First-principles data

| Formula | Case | Method | Remark | Result |
|---|---|---|---|---|
| GaN(0001) (0.75 ML NH2 + 0.25 ML NH3, occupying all Ga top sites) | etch step *Ga + *NH2 + HF(g) + H2O(g) → *Ga-F + H2O(g) + NH3(g) (HF turning NH2 into NH3, with H2O as the proton's relay), 1.05 nm² supercell | transition-state theory on HSE06-D3(BJ)//r2SCAN+rVV10 | not checked against measurements; the polar slab has an unscreened field | log10 of the rate constant of crossing the barrier in s⁻¹ (from an intermediate, 25 °C) -11.7; log10 of the rate constant of crossing the barrier in s⁻¹ (from an intermediate, 250 °C) -0.9; log10 of the rate constant of crossing the barrier in s⁻¹ (from an intermediate, 600 °C) 4.9 |
| bare Al(111) surface | reaction ZnEt* → Zn* + Et* (further dissociation; following ZnEt2 → ZnEt* + Et*; the grafted Zn is bonded to three Al of the surface), 1.10 nm² supercell | transition-state theory on rev-vdW-DF2//r2SCAN+rVV10 | not checked against measurements | log10 of the rate constant of crossing the barrier in s⁻¹ (100 °C) 4.4; log10 of the rate constant of crossing the barrier in s⁻¹ (200 °C) 6.1; log10 of the rate constant of crossing the barrier in s⁻¹ (300 °C) 7.2; log10 of the rate constant of crossing the barrier in s⁻¹ (400 °C) 7.9 |